We ran HSE06 on the (010) face of AgCu3Au4Sn4 (space group C2/m, monoclinic) (6.5 Å thin film) and found that its theoretical band gap is 0.00 eV. When the (11-20) face of Ga4BP5 (space group R3m, rhombohedral) (7.4 Å thin film) is calculated with HISS, the theoretical band gap is 2.03 eV. We ran HISS on the (100) face of Ru2CoAl3 (space group P4/nmm, tetragonal) (8.3 Å thin film) and found that its theoretical band gap is 0.00 eV. We ran r2SCAN+SOC on the (110) face of Ba2ZnIn (space group Fm-3m, cubic) (11.6 Å thin film) and found that its theoretical band gap is 0.00 eV. When the (101) surface of BaCaPt (space group P4/nmm) (12.2 Å film) is calculated with PBEsol, the theoretical band gap is 0.00 eV. When the (100) face of FeIrPt6 (space group I4/mmm, tetragonal) (3.9 Å thin film) is calculated with HISS, the theoretical band gap is 0.00 eV. We ran HSE12 on the (110) face of ordered Cd0.5Zn0.5Te (space group Pmc21, orthorhombic) (3.8 Å thin film) and found that its theoretical band gap is 3.02 eV. When the (010) surface of MgZnS2 (space group Pnma) (5.5 Å film) is calculated with HISS, the theoretical band gap is 3.49 eV.